DFT results

With TASK on r²SCAN geometries, we obtain for BAs (space group F-43m) doped with 5.7×10²⁰ cm⁻³ O occupying 1.56% of the As sublattice (periodic doping, neutral dopants in a C$_{2v}$ configuration, cell held at the pristine r2SCAN size and shape, no spin-orbit interaction) (remark: not checked against measurements; another form is close in energy, and other methods may prefer it) a spin magnetic moment per dopant atom of 1 μ_B, an atom-resolved magnetic moment M(O) of 0.02 μ_B and a magnetic moment on the atoms neighboring O of 0.45 μ_B.